{"formula": "clean (110) surface of GaAs", "case": "O atom (bonded to C) of intact adsorbed CO, coverage 0.74 per nm²", "xc": "r²SCAN on r²SCAN+rVV10 geometries", "remark": "less sure, as electrons probably drifted into a level that the hole pulls down", "net Bader charge of the core-ionized oxygen atom, core-hole charge included [e]": -0.67, "ΔN_Bader of the adsorbate (core-hole state minus ground state, overestimates charge transfer)": 0.80}
{"formula": "beta-Ga₂O₃", "sg": "#12", "case": "Si incorporated on the Ga sublattice adjacent to In incorporated on the Ga sublattice, charge +1, on the Ga site with 6 O at 1.94 to 2.07 Å and the Ga site with 4 O at 1.84 to 1.87 Å", "xc": "DFT-r2SCAN", "q_Bader(O) for one atom 3.7 Å from the defect center [e]": -1.31, "q_Bader(Ga) for one atom 3.9 Å from the defect center [e]": 2.00, "q_Bader(Ga) for one atom 4.0 Å from the defect center [e]": 1.92, "q_Bader(Ga) for one atom 4.2 Å from the defect center [e]": 2.00, "q_Bader(Ga) for one atom 4.7 Å from the defect center [e]": 2.00}
{"formula": "hexagonal La₂O₃", "sg": "#164", "case": "Ge incorporated on the La sublattice adjacent to F incorporated on the O sublattice, charge 0, on the O site with 4 La at 2.37 to 2.45 Å, atom: O with 1 Ge at 2.06 Å and 5 La at 2.63 to 2.90 Å, 2.1 Å from the defect", "xc": "DFT-r2SCAN", "ground-state q_Bader(O) [e]": -1.40, "change in O Bader charge relative to the perfect crystal [e]": 0.04}
{"formula": "rhombohedral LaAlO3", "sg": "R-3c", "case": "Hf on Al's site next to N on O's site, charge +2", "xc": "DFT-r2SCAN", "q_Bader(O) for one atom 3.1 Å from the defect center [e]": -1.44, "q_Bader(La) for one atom 3.1 Å from the defect center [e]": 2.14, "q_Bader(O) for one atom 3.3 Å from the defect center [e]": -1.55, "q_Bader(O) for one atom 3.4 Å from the defect center [e]": -1.57, "q_Bader(O) for one atom 3.5 Å from the defect center [e]": -1.54, "q_Bader(O) for one atom 3.6 Å from the defect center [e]": -1.56}
{"formula": "am-Al₂O₃ with a surface OH concentration of 7.2 per nm²", "case": "surface O atom (bonded to H and 2 Al; donating an H bond to O; 3.4 Å below the adsorbate-free surface's top heavy atom) beside intact adsorbed Hf(MeCp)2Me(OMe), coverage 0.45 per nm²", "xc": "r²SCAN on r²SCAN+rVV10 geometries", "remark": "one small patch, and a learned potential made the glass; the surface is metastable, as it has a lower form; a bond of the surface opens", "ground-state partial charge on O from Bader analysis [e]": -1.55, "net Bader charge of the core-ionized oxygen atom, core-hole charge included [e]": -0.91}
{"formula": "Si₀.₅Ge₀.₅(100) with OH and H coadsorbed at the Si and Ge sites, respectively, of every dimer, on alternate sides of the row", "case": "surface O atom (bonded to H, and to Si of the adsorbate; donating an H bond to O; 0.3 Å above the adsorbate-free surface's top heavy atom) beside reacted SiHCl3 (split into Cl3HOSi (with OH from the slab, with no bond to the surface) and H (on Si)), coverage 0.82 per nm²", "xc": "r²SCAN on r²SCAN+rVV10 geometries", "remark": "one random arrangement of the alloy; other products may be lower", "ground-state partial charge on O from Bader analysis [e]": -1.52, "net Bader charge of the core-ionized oxygen atom, core-hole charge included [e]": -0.92}
{"formula": "clean Mo(110)", "case": "O atom (bonded to C and Si) of intact adsorbed SiPh(OMe)3, coverage 0.65 per nm²", "xc": "r²SCAN on r²SCAN+rVV10 geometries", "remark": "the hole is probably overscreened in this small cell; a charge-transfer final state, so the main line may lie higher", "net Bader charge of the core-ionized oxygen atom, core-hole charge included [e]": -0.81, "ΔN_Bader of the adsorbate (core-hole state minus ground state, overestimates charge transfer)": 0.64}
{"formula": "hydroxylated wurtzite ZnO(0001), with 5.6 bridging OH per nm²", "case": "O atom (in C2H5OZn; bonded to C and Zn, and to Zn of the surface) of the adsorbed product of the step O-ZnEt* + H2O2 → O-Zn(OEt)* + H2O (earlier: ZnEt2 binds at O-H and loses Et as C2H6), coverage 0.92 per nm²", "xc": "r²SCAN on r²SCAN+rVV10 geometries", "remark": "the slab has an unscreened polarization field; the product may have lower forms", "ground-state partial charge on O from Bader analysis [e]": -1.21, "net Bader charge of the core-ionized oxygen atom, core-hole charge included [e]": -0.73, "ΔN_Bader of the adsorbate (core-hole state minus ground state, overestimates charge transfer)": 0.29}
{"formula": "amorphous InGaZnO4 with 6.9 OH per nm²", "case": "surface O atom (bonded to Ga and In, and to Al of the adsorbate; 1.2 Å below the adsorbate-free surface's top heavy atom) beside the adsorbed product of the step O-H* + O-AlEt2* → (O)2AlEt* + C2H6 (earlier: AlEt3 monomer binds at O-H and loses Et as C2H6), coverage 0.86 per nm²", "xc": "r²SCAN on r²SCAN+rVV10 geometries", "remark": "one small patch, and a learned potential made the glass; the surface is metastable, as it has a lower form; the product may have lower forms", "ground-state partial charge on O from Bader analysis [e]": -1.38, "net Bader charge of the core-ionized oxygen atom, core-hole charge included [e]": -0.83}
{"formula": "bare β-Si3N4(0001)", "case": "O atom (bonded to C; O-C 1.14 Å; one of 2 alike) of intact adsorbed dicobalt hexacarbonyl tert-butylacetylene, coverage 0.67 per nm²", "xc": "r²SCAN on r²SCAN+rVV10 geometries", "remark": "the surface is metastable, as it has a lower form; partly dissociated, with a bond stretched by over 18%; at best metastable, as a reacted form is lower; a bond of the surface opens", "ground-state partial charge on O from Bader analysis [e]": -1.11}
{"formula": "am-Ta₂O₅ with a surface OH concentration of 4.7 per nm²", "case": "surface O atom (bonded to 2 H and Ta; donating an H bond to O; 2.0 Å below the adsorbate-free surface's top heavy atom) beside reacted SiH2Cl2 (split into ClH2Si (on O) and Cl (on Ta)), coverage 0.79 per nm²", "xc": "r²SCAN on r²SCAN+rVV10 geometries", "remark": "one small patch, and a learned potential made the glass; the surface is metastable, as it has a lower form; other products may be lower", "ground-state partial charge on O from Bader analysis [e]": -1.29, "net Bader charge of the core-ionized oxygen atom, core-hole charge included [e]": -0.83}
{"formula": "added oxygen atom in amorphous ZrB₂", "case": "in one cell, at the most stable site, with nearby atoms Zr 2.10, Zr 2.12, Zr 2.14, Zr 2.19 Å away", "xc": "DFT-r2SCAN", "remark": "a learned potential made the glass", "net Bader charge of the oxygen atom [e]": -1.37, "estimated partial volume per O atom [Å³]": 8.6, "displacement of the most displaced host atom (B) [angstrom]": 0.51}